Calculated properties

With PBEsol, we obtain for a neutral aluminum-site vacancy (VAl) (next to 6 Al and 6 Cu) in Al2Cu3Ag2 (#160) (28-atom cell) a DOS within ~0.4 eV of EF of 0.314 states/eV per atom. Calculations on the (100) surface plane of NiCo2W (#139) (7.2 Å film) with HSE06 yield a vacuum work function of 4.7 eV.